Formula & System & Functional & Remark & Result \\
\hline
gaseous SiMe3(nBu) & name: butyltrimethylsilane & ωB97M-V//ωB97X-D3(BJ) & - & energy change on structural relaxation of the cation after vertical ionization -0.96 eV \\
gaseous W(CO)5(NH3) & name: amminepentacarbonyltungsten & ωB97M-V//ωB97X-D3(BJ) & - & energy change on structural relaxation of the cation after vertical ionization -0.25 eV; ΔE_relax (anion, neutral geometry → anion geometry) -0.07 eV \\
gaseous (SiMe2OMe)2O & name: 1,3-dimethoxytetramethyldisiloxane & ωB97M-V//ωB97X-D3(BJ) & - & cation relaxation energy (E_rearranged − E_neutral geometry) -1.32 eV \\
gaseous HfPh(OMe)3 & name: trimethoxo(phenyl)hafnium & ωB97M-V//ωB97X-D3(BJ) & - & cation relaxation energy (E_rearranged − E_neutral geometry) -0.71 eV \\
gaseous ZrCl3(OMe) & name: trichloro(methoxo)zirconium & ωB97M-V//ωB97X-D3(BJ) & - & energy change on structural relaxation of the cation after vertical ionization -0.72 eV; ΔE_relax (anion, neutral geometry → anion geometry) -0.74 eV \\
gaseous GeCl3(NSi2H6) & name: trichloro(disilylamino)germane & ωB97M-V//ωB97X-D3(BJ) & - & energy change on structural relaxation of the cation after vertical ionization -0.62 eV; ΔE_relax (anion, neutral geometry → anion geometry) -1.56 eV \\
gaseous Co(EtCp)H & name: (ethylcyclopentadienyl)hydridocobalt & ωB97M-V//ωB97X-D3(BJ) & spin-contaminated & cation relaxation energy (E_rearranged − E_neutral geometry) -1.05 eV \\
gaseous Ta(NtBu)F3 & name: (tert-butylimido)trifluorotantalum & ωB97M-V//ωB97X-D3(BJ) & - & energy change on structural relaxation of the cation after vertical ionization -0.57 eV \\